Computed values

monoclinic zirconia, Li substitutional on Zr (LiZr), C1-symmetric defect with net charge -1 by r2SCAN → ⟨d(Li–O)⟩ over 2 O neighbors of the defect Li 1.991 angstrom, oxygen–oxygen bond distance in the defect centre 1.480 angstrom, total spin magnetic moment 0 μB